{"formula": "Ba₂HoReO₆", "sg": "Fm3̄m", "xc": "r2SCAN", "ε′(633 nm)": 2.7, "dielectric loss factor ε″ at 633 nm wavelength": 0.06}
{"formula": "Y₂InS", "sg": "R3̄m", "xc": "r²SCAN+rVV10", "ħω_p (intraband, unscreened) [eV]": 3.77, "smallest principal Drude plasma energy ħω_p [eV]": 3.26, "lowest volume plasmon energy E_p [eV]": 13.10, "plasmonic figure of merit −ε′/ε″ at 633 nm": 0.21, "fraction of incident sunlight absorbed by an opaque specimen [%]": 46, "visible light transmittance of a 10 nm film [%]": 31}
{"formula": "BaAlF6", "sg": "R-3m", "xc": "r2SCAN", "Drude plasma frequency [eV]": 0.73, "RMS Fermi velocity [×10⁵ m/s]": 0.85, "electrical resistivity times electron MFP [×10⁻¹⁶ Ω m²]": 99.6, "ħω_p,min [eV]": 0.44, "maximum Drude plasma frequency [eV]": 0.83, "figure of merit ρλ along the optimal transport axis [×10⁻¹⁶ Ω m²]": 79.8}
{"formula": "HoCr₂Si₂", "sg": "I4/mmm", "xc": "r2SCAN", "D(E_F) [per eV per atom]": 0.42}
{"formula": "C₁₆H₁₂O", "sg": "P1̄", "xc": "r²SCAN+rVV10", "bulk modulus B [GPa]": 11}
{"formula": "SrNi4Ge6", "sg": "I-42m", "xc": "r2SCAN", "mean Bader basin volume V_Bader of Sr [Å^3]": 16.6, "mean Bader basin volume V_Bader of Ni [Å^3]": 12.8, "mean Bader basin volume V_Bader of Ge [Å^3]": 18.3}
{"formula": "C40 NbSi₂", "xc": "r2SCAN", "Fermi-level DOS projected onto Nb 4d orbitals (per eV per Nb atom)": 0.73, "Fermi-level DOS projected onto Si 3p orbitals (per eV per Si atom)": 0.11}
{"formula": "Hf₂Mn₁₂P₇", "sg": "P6̄", "xc": "r2SCAN", "occupation n_5d per Hf atom": 3.3, "occupied Hf 5d band center relative to the Fermi level [eV]": -3.37, "occupation n_3d per Mn atom": 5.8, "occupied Mn 3d band center relative to the Fermi level [eV]": -2.60, "occupation n_3p per P atom": 3.9, "occupied P 3p band center relative to the Fermi level [eV]": -5.27}